[rev-vdW-DF2] reaction Ir(MeCp)(cod)* → Ir(cod)* + (MeCp)* on Ir(111) precovered with 5.6 CO per nm², 1.61 nm² cell, cod: 1,5-cyclooctadiene (remark: DFT didn't follow the whole path): stretched Ir-C bond length in the TS geometry (bond breaking) = 2.16 Å, ν‡ (magnitude of the imaginary frequency, fixed slab) = 31 cm-1, net charge on the adsorbate at the saddle point (Bader partitioning) = 0.51 e, zero-point vibrational energy correction to the forward reaction barrier = -0.06 eV